Calculated properties

## Cs2LiAlCl6 (P-3m1, #164)
HSE06 results
calculated E_g: 6.17 eV

## ScAgF4 (P4/mmm, #123)
r²SCAN results
calculated E_g: 3.10 eV

## LiMg2NTe (P4/mmm, #123)
HSE06 results
calculated E_g: 1.81 eV

## Co2Si (dicobalt silicide) (P63/mmc, #194)
HSE06 results
calculated E_g: 0.00 eV
experiment: Co2Si (Pnma): band gap 0 eV (metallic, no gap)